First-principles data

oxygen on two atomic layers of platinum supported on the (0001) face of zinc (strain +4%) | BEEF-vdW (Quantum ESPRESSO, free layers: 3, k points: 12, layers: 7) | O adsorption energy at 1/4 ML -0.87 eV
O/Cu(111) (ε = +9%) | RPA (VASP, free layers: 2, layers: 4) | O adsorption energy at 1/4 ML -2.48 eV | O adsorption energy from 1/4 to 1/2 ML -0.84 eV
Sn for Si in plane 1 (site 2, with 2 Mo and 3 Si as neighbours) at a contact of amorphous Mo0.33Si0.67 on Si, sample 1 | a tunnelling model on HSE06 + SOC | log10 of the contact resistivity in Ω cm² -8.55
a Σ11(113) grain boundary in Co with C in hole 1 | r2SCAN (our DFT code, grain ang: 15, mesh ang: 45, relaxed ang: 10) | segregation energy per defect -0.7 eV | boundary energy -0.52 J/m²
Ge hopping along Si⁰-Si²⁺-O at a Si(001)/SiO2 interface, model A (entry 32: Si-Si 2.36 Å, Si-O-Si 142°) | HSE06 (VASP, on a learned potential's structure, mesh: 2) | energy change in the hop 0.280 eV
the insertion of BF into H3Si-NH2 | CCSD(T) at the basis limit | binding energy of the complex 1.95 kJ/mol | insertion barrier 29.37 kJ/mol | reaction energy -253.77 kJ/mol
O2 on bare (111)-oriented rhodium | the mean of r2SCAN and BEEF-vdW (remark: may be unconverged) | work function before O2 arrives 5.24 eV
Al substituting for Si in atomic plane 2 of the interface between amorphous Ti0.62(Si,Ge)0.38 and Si0.5Ge0.5 (site 1, coordinated by 1 Ge and 3 Si, sample 3) | HSE06 + SOC | segregation energy from the bulk -0.62 eV | shift of the electron barrier 0.113 eV
Cu Σ17(410) boundary (C in interstitial void no. 2) | PET-MAD (a learned potential) | segregation energy per defect -0.84 eV | excess volume 0.426 Å
jump of sulfur along O–Si(IV)–O around site 128 in model D of amorphous SiO2 (∠Si–O–Si = 150° and 133°) | HSE | energy change in the hop -1.70 eV
Σ11(332) GB in Mo with interstitial C at site 3 and substitutional C and S at the expanded and compressed sites, respectively | r2SCAN (our DFT code, on a learned potential's structure, transmission mesh ang: 130) | specific resistance 1.441 fΩ m²
a Σ11(113) grain boundary in Rh with C in hole 1 | r2SCAN (CP2K, on a learned potential's structure, mesh ang: 40, transmission mesh ang: 190) | specific resistance 0.424 fΩ m²
silicon atom jump along Si(0)-Si(II)-O at a thick interface between Si(001) and SiO2 (model A, entry 18, with Si-Si distance 2.41 Å and Si-O-Si angle 135°) under an applied strain of -3.0% | HSE06 (CP2K, on relaxed structures, arrangements: 3) | energy change in the hop 0.250 eV
As substituting for Si in plane 3 (site 1, 4 Si neighbors) at the a-Mo0.33Si0.67/Si interface, sample 1 | HSE06 + SOC | segregation energy from the bulk -0.59 eV | shift of the electron barrier -0.425 eV
O2 on V(110) with 3/8 ML of preadsorbed O away from the pair | the mean of r2SCAN and BEEF-vdW | O2 dissociation barrier 0.00 eV | O2 dissociative adsorption energy -8.92 eV | work function before O2 arrives 4.99 eV
oxygen on Pt(111), after 3 L of O2 at 400 K | the mean of r2SCAN and BEEF-vdW (remark: a saddle wasn't confirmed) | adsorption energy of the last O atoms -1.08 eV | mean O adsorption energy -1.08 eV